DFT results

We ran PBEsol on HSE06 geometries on an oxygen divacancy (V_O–V_O) in monoclinic ZrO2 (space group P21/c) (q = +1, S = 1/2, 4-fold and 3-fold coordinated O sites with mean Zr–O distances of 2.21 and 2.09 Å, approximate C1 symmetry) and found that its sum of O atomic spin populations is 0.32 electrons and its sum of Zr atomic spin populations is 0.68 electrons.